Simulation summary

Mg4AsCl5 (space group P-62m) by r²SCAN -> Hill shear modulus 11.30 GPa, Young's modulus (Voigt–Reuss–Hill average) 30.76 GPa, elastic constant C11 49.22 GPa, elastic constant C12 40.84 GPa, elastic constant C13 15.60 GPa, elastic constant C33 90.78 GPa
LaNaO₂ (space group I4₁/amd, tetragonal) by RPBE -> Hill shear modulus 33.71 GPa, Young's modulus (Voigt–Reuss–Hill average) 88.37 GPa, elastic constant C11 135.3 GPa, elastic constant C12 82.23 GPa, elastic constant C13 57.68 GPa, elastic constant C33 79.44 GPa